r2SCAN predicts that a two-dimensional (2D) nanosheet of YFBr2 in Immm, orthorhombic (number of layers: 1) has a theoretical minimum direct band gap of 4.534 eV.

r2SCAN gives a (11-20) slab of BaOsF6 in R-3, rhombohedral (7.5-Å-thick slab) a theoretical bandgap energy of 0.78 eV.

SevenNet-l3i5 (machine-learned potential) predicts that a Ge-on-Au substitution in NbAu2 in P6/mmm, hexagonal (1-in-18 replacement) has an energy of substitution of -0.08 eV.

LDA gives a neutral Ge-site vacancy (site 3 of 4) in calcium digermanide (CaGe2) in P-3m1, trigonal (supercell size: 36 atoms) a density of electronic states g(E) within roughly 0.4 eV on either side of the Fermi level of 0.221 states/eV per atom.

HSEsol+SOC gives a (100) slab of Hf4TiC5 (around 7 Å thick, {310} surface in the parent cubic setting, substitutional Si on the outermost C sites) a work function of 3.82 eV.

r2SCAN gives a Ca-on-Sr substitution (8-fold site) in Sr3Mg4La in P4/mmm, tetragonal (1-in-12 replacement) a density of electronic states g(E) within roughly 0.4 eV on either side of the Fermi level of 0.897 states/eV per atom.

r2SCAN gives a neutral Zr-on-Tl antisite in TlCuZrSe3 in Cmcm (36-atom cell) an average nearest-neighbor outward relaxation at the defect site of -0.003 Å and a largest host-atom relaxation distance of 0.436 Å.

HSE06 predicts that a (100) slab of Na2MgSnSe4 in I-4, tetragonal (10.3-Å-thick slab) (remark: doubtful: it includes the strain energy of another functional's geometry) has a surface energy per unit area of 0.32 J/m2.

PBEsol gives full-Heusler MnRh2Si a magnetic moment per atom of 1.14 Bohr magnetons per atom.

PBEsol predicts that a neutral Nb-site vacancy in CoNbGe2 in P4/nmm, tetragonal (relative to the pure elements, supercell of 32 atoms) has a formation energy E_f of 2.46 eV.

HSE06 predicts that a (010) slab of Y3Ni2Si2 in Immm, orthorhombic (4.1-Å-thick slab) has a theoretical bandgap energy of 0.00 eV.

PBEsol predicts that a (100) slab of CaY2Zn2 (~12 Å thick, indexed on the ordered crystal's axes) has a length of lattice vector a of 3.715 Å, a b of 8.196 Å, a mean nearest-neighbour distance of 2.902 Å and a vertical height h between the lowest and highest atoms of 10.03 Å.

r²SCAN+SOC predicts that a neutral La-site vacancy (13-fold site) in La3Rh2C2N3 in I4/mmm, tetragonal (relative to the pure elements, supercell of 50 atoms) (remark: doubtful: it includes the strain energy of another functional's geometry) has a formation energy E_f of 3.43 eV.

PET-OMat-S (machine-learned potential) gives a Pb-on-Sn substitution (next to 1 Ge and 3 Si) in Si8Ge3Sn5 in P1, triclinic (1-in-10 replacement) an energy of substitution of 0.62 eV.

r2SCAN gives Na substituting for Pb (site 4 of 4) in Pb7STe6 in C2/m (1 in 21) a length of lattice vector a of 7.889 Å, a b of 4.536 Å, a unit-cell parameter c of 26.19 Å, a ⟨d⟩ from the doped site to its 6 NNs of 3.244 Å and an atomic volume change ΔΩ/Ω_0 of -0.801 %.

PBEsol gives a (100) slab of Pb2SnSSe2 in Imm2, orthorhombic (8.5-Å-thick slab) a CBM depth below vacuum of 3.65 eV.